DFT results

* YCu5/AlGaN2 (0001) metal-semiconductor junction: r2SCAN with HSE06 band edges (remark: this method failed its lab check) electron barrier 1.76 eV, hole barrier 2.43 eV
* TbHg (110) (Pm-3m) deposited on BaCu2Se2 (001) (Pnma): r2SCAN+rVV10 with HSE06 band edges (remark: this method failed a lab check: a barrier's change between two metals on one substrate; 4f levels left out) electron barrier 0.75 eV, hole barrier 0.94 eV
* TmAu (111) (Pm-3m) deposited on TeO2 (101) (P41212): r2SCAN+rVV10 with HSE06 band edges (remark: this method failed a lab check: a barrier's change between two metals on one substrate; 4f levels left out) electron barrier 0.63 eV, hole barrier 3.50 eV
* Pt2Ge/InGaAs2 (110) metal-semiconductor junction: r2SCAN with HSE06 band edges (remark: this method failed a lab check: a barrier's change between two contacts on one III–V crystal; this method failed a lab check: a barrier's change between two nitrides or other such compounds on Si or Ge) electron barrier -0.08 eV, hole barrier 0.60 eV